DFT results

DD-r2SCAN predicts that interstitial O in bixbyite In2O3 in Ia-3 (net spin 1 μB at charge +1 and 0 μB at charge 0) (remark: the host also self-traps holes; such values missed their lab check) has a vertical emission energy if radiative (hole capture at charge 0) of 0.21 eV and a vertical photoionization energy (hole release from charge +1) of 3.04 eV.

HSE06 gives Te on O's site in monoclinic ZrO2 in P21/c (on the O site with 4 Zr neighbours at a mean 2.21 Å, net spin 1 μB at charge +5 and 0 μB at charge +4, in a metastable form at charge +5) (remark: it has rearranged away from the named sites; one charge is never the lowest (negative U); an unsure charge correction; such energies were too low in their lab check) a vertical emission energy if radiative (electron capture at charge +5) of 3.37 eV.